CH4 adsorbed on bare Si(100), with buckled dimers (p(2×2)), coverage 0.85 per nm², intact | RPA+rSE@PBEsol//r2SCAN+rVV10 (remark: the same calculation in CCSD(T)-corrected RPA+rSE missed its lab check) | energy of adsorption, negative when adsorption is favorable -0.16 eV
ZnEt2 adsorbed on amorphous Al2O3 with 7.2 OH per nm², molecular adsorption, coverage 0.45 nm⁻² | r2SCAN+rVV10 (remark: not checked against measurements; one small patch, and a learned potential made the glass; the surface is metastable, as it has a lower form; at best metastable, as a reacted form is lower in r2SCAN+rVV10) | energy of adsorption, negative when adsorption is favorable -1.10 eV
BuPO3H2 adsorbed on bare Mo(110), molecular adsorption, coverage 0.65 nm⁻² | vdW-DF2 (remark: the same calculation in r2SCAN+rVV10 missed its lab check) | energy of adsorption, negative when adsorption is favorable -1.30 eV
CH3C(CH2)CH3 on Ru(0001) | optB88-vdW//rev-vdW-DF2 (remark: the same calculation in rev-vdW-DF2 missed its lab check) | E_ad (negative = bound) -1.35 eV | formation energy relative to CH4(g) and H2(g) 1.92 eV
trifluoroacetylacetone (enol) adsorbed on α-cristobalite SiO2(101) with 4.9 single silanols per nm², coverage 0.61 per nm², intact | RPBE-D3//r2SCAN+rVV10 (remark: the same calculation in r2SCAN+rVV10 missed its lab check) | energy of adsorption, negative when adsorption is favorable -0.70 eV
H2S adsorbate on bixbyite Y2O3(111) bearing 3.1 bridging F per nm² from fluorination, molecular adsorption, coverage 0.52 nm⁻² | ωB97M-V//r2SCAN+rVV10 (remark: not checked against measurements; at best metastable, as a reacted form is lower in r2SCAN+rVV10) | energy of adsorption, negative when adsorption is favorable -0.65 eV
adsorbed SiClF3 on Si-terminated NbSi2(10-12) | r2SCAN+rVV10//rev-vdW-DF2 (remark: the same calculation in rev-vdW-DF2 missed its lab check) | E_ad (negative = bound) -0.31 eV | E_form using HF, SiH4, HCl and H2 gases as references -5.28 eV
HCl adsorbed on bare bixbyite-structured In2O3(111), molecular adsorption, coverage 0.56 nm⁻² | ωB97M-V//r2SCAN+rVV10 (remark: not checked against measurements; at best metastable, as a reacted form is lower in r2SCAN+rVV10) | energy of adsorption, negative when adsorption is favorable -0.40 eV
Hf(OiPr)4 adsorbed on bare Cu(111), molecular adsorption, coverage 0.67 nm⁻² | rev-vdW-DF2 (remark: the same calculation in r2SCAN+rVV10 missed its lab check; counts from the monomer, though the vapour can be largely dimers) | energy of adsorption, negative when adsorption is favorable -1.46 eV
aniline adsorbed on bare C54-TiSi2(001), molecular adsorption, coverage 0.64 nm⁻² | optB88-vdW (remark: not checked against measurements; the thin slab distorts; the surface is metastable, as it has a lower form; a bond of the surface opens) | energy of adsorption, negative when adsorption is favorable -1.87 eV
HfCl4 on the (001) face of fluorinated monoclinic HfO2 with 7.6 bridging F/nm², molecular adsorption, coverage 0.95 nm⁻² | HSE06-D3//r2SCAN+rVV10 (remark: not checked against measurements; one of several forms of this termination; the surface is metastable, as it has a lower form) | energy of adsorption, negative when adsorption is favorable -2.67 eV
Ge(100)-(2×1) with one H on each dimer atom and adsorbed TaCl5, molecular adsorption, coverage 0.78 nm⁻² | HSE06-D3//r2SCAN+rVV10 (remark: not checked against measurements) | energy of adsorption, negative when adsorption is favorable -1.09 eV
cyclic fragment cyclo[C(CHCH3)CHCHCHCH] on Ru/Si-terminated RuSi(110) with CsCl-type structure | r2SCAN+rVV10//rev-vdW-DF2 (remark: the same calculation in rev-vdW-DF2 missed its lab check) | E_ad (negative = bound) -1.85 eV | formation energy relative to CH4(g) and H2(g) 7.50 eV
CH3F adsorbed on Mo/Si-terminated tetragonal MoSi2(110) | rev-vdW-DF2 (remark: this method missed its lab check) | E_ad (negative = bound) -0.42 eV | energy of formation from CH4(g), HF(g) and H2(g) 0.69 eV
CO adsorbed on hydroxylated monoclinic ZrO2(-111), with 4.5 bridging OH per nm², coverage 0.75 per nm², intact | RPA@PBEsol//r2SCAN+rVV10 (remark: not checked against measurements) | energy of adsorption, negative when adsorption is favorable -0.33 eV
adsorbed SO2 on bare Rh(111), molecular adsorption, coverage 1.01 nm⁻² | r2SCAN+rVV10 (remark: this method missed its lab check) | energy of adsorption, negative when adsorption is favorable -2.31 eV
C2H2 on the 0.25 ML fcc-O (2×2) precovered Ir(111) surface, molecular adsorption, coverage 0.98 nm⁻² | RPBE (remark: not checked against measurements; a bond of the surface opens) | energy of adsorption, negative when adsorption is favorable -2.32 eV
HfCl3 on the Hf/N-terminated (100) surface of HfN | rev-vdW-DF2 (remark: this method missed its lab check) | E_ad (negative = bound) -4.05 eV | formation energy, ΔE_form, using solid Hf, HCl gas and H2 gas as references -6.61 eV
adsorbed NO on Si-terminated NiSi2(111) | rev-vdW-DF2 (remark: this method missed its lab check; the surface itself rearranges) | E_ad (negative = bound) -1.63 eV | energy of formation from NH3(g), H2O(g) and H2(g) 2.58 eV
adsorbed SiH2Cl2 on a hydroxylated rutile SnO2(110) slab with 4.7 terminal OH and 4.7 bridging OH per square nanometre, molecular adsorption, coverage 0.78 nm⁻² | r2SCAN+rVV10 (remark: not checked against measurements; depends on the slab's thickness) | energy of adsorption, negative when adsorption is favorable -0.44 eV
SiCl4 adsorbed on Co(0001) | RPBE//rev-vdW-DF2 (remark: the same calculation in rev-vdW-DF2 missed its lab check) | E_ad (negative = bound) 0.33 eV | energy of formation from HCl(g), SiH4(g) and H2(g) -2.42 eV
atomic Cl adsorbed on TiN(111), with a full layer of O in the places of the next N, and H on one O in three, coverage 1.08 per nm² | RPA@PBEsol//r2SCAN+rVV10 (remark: not checked against measurements; an idealized termination; a bond of the surface opens) | energy of adsorption, negative when adsorption is favorable -2.16 eV
Ti(NMe2)4 adsorbed on β-Si3N4(0001) with 6.0 F and 6.0 NH per nm², molecular adsorption, coverage 0.67 nm⁻² | RPBE-D3//r2SCAN+rVV10 (remark: not checked against measurements) | energy of adsorption, negative when adsorption is favorable -0.62 eV
HF adsorbed on a freestanding MoS2 monolayer with one S vacancy per 16 top-layer S sites, molecular adsorption, coverage 0.72 nm⁻² | r2SCAN+rVV10 (remark: not checked against measurements) | energy of adsorption, negative when adsorption is favorable -0.23 eV
atomic H adsorbed on 4H-SiC(0001), with one OH on each top Si atom, θ = 1.02 nm⁻² | RPBE-D3//r2SCAN+rVV10 (remark: not checked against measurements; an idealized termination) | energy of adsorption, negative when adsorption is favorable -0.04 eV | E_ads (vs. ½ H2) 2.25 eV